{"formula": "zinc oxide", "case": "complex formed by a N substitutional on O and a Cu substitutional on Zn, q = 0, point group Cs", "xc": "HSE06 at r2SCAN's lattice", "N-Cu bond distance at the defect site [Å]": 1.811}